* clean Si(001)-2×1, strained by −1.5% in its plane, neutral C atom on Si's site, 2.29 nm² cell: RPBE//r2SCAN+rVV10 (remark: r2SCAN+rVV10 missed its lab check) segregation energy from the ninth atomic layer to the top atomic layer (negative if favourable) -0.60 eV, segregation energy from the ninth atomic layer to the second atomic layer (negative if favourable) -0.23 eV, segregation energy from the ninth atomic layer to the third atomic layer (between the dimer rows) (negative if favourable) 0.32 eV, segregation energy from the ninth atomic layer to the third atomic layer (under a dimer row) (negative if favourable) -0.68 eV, segregation energy from the ninth atomic layer to the fourth atomic layer (between the dimer rows) (negative if favourable) 0.24 eV, segregation energy from the ninth atomic layer to the fourth atomic layer (under a dimer row) (negative if favourable) -0.59 eV